Computed values

* trigonal MoHgInF$_{6}$ in P312: mBEEF formation energy -2.2 eV atom⁻¹